Computed values

[r2SCAN+rVV10] vacuum-separated ZrO₂ (111) slab containing 5 cation planes and constructed from the cubic structure (space group Fm-3m), at +1.5% biaxial strain, bare, held to its symmetry (remark: not checked against measurements; keeps its phase only while its symmetry is held): average bond length d_avg of surface O coordinated to 3 metal atoms = 2.24 Å, average Bader charge of 3-fold coordinated surface O = -1.35 e, average bond length d_avg of surface O coordinated to 4 metal atoms = 2.20 Å, average Bader charge of 4-fold coordinated surface O = -1.35 e
[r2SCAN+rVV10] free-standing (011) slab of polar orthorhombic (Pca21) Hf₀.₅Zr₀.₅O₂ with 8 cation layers, c as the polar axis, Hf layers alternating with Zr layers, each surface carrying 3 adsorbed H₂O per 37 Å² (remark: not checked against measurements): avg. O bond length (O CN = 3, positive polar face) = 2.09 Å, mean QTAIM charge of O with 3 nearest-neighbour cations at the polarisation's positive face = -1.31 e, average length of the bond from OH to its 1 coordinating metal ion at the positive polar termination = 2.11 Å, average QTAIM charge of OH with 1 cation neighbor at the surface with positive polarization charge = -0.70 e, average M–OH distance for OH bridging 2 metal centers on the P+ side = 2.19 Å, mean net charge from Bader analysis of OH with 2 cation neighbours on the polarisation's positive face = -0.72 e
[r2SCAN+rVV10] a free-standing (001) film of 12 cation layers cut from polar orthorhombic (Pca21) HfO2, polar axis c, with 2 H2O taken up on each face and 1 × (H⁺ taken off on the positive face and H⁺ added on the negative face) per 26 Å² cell (remark: not checked against measurements): ⟨M–O⟩ bond length of 3-coordinated O at the negative polar (P⁻) termination = 2.09 Å, mean net atomic charge from Bader analysis for oxygen bonded to 3 cations on the face at the negative end of the polarisation = -1.31 e, ⟨M–O⟩ bond length of 4-coordinated O at the negative polar (P⁻) termination = 2.18 Å, mean net atomic charge from Bader analysis for oxygen bonded to 4 cations on the face at the negative end of the polarisation = -1.34 e, mean metal–OH distance for OH bonded to 1 metal atom at the negative polar face = 2.14 Å, avg. Bader partial charge of OH (bound to 1 cation, negative polar surface) = -0.69 e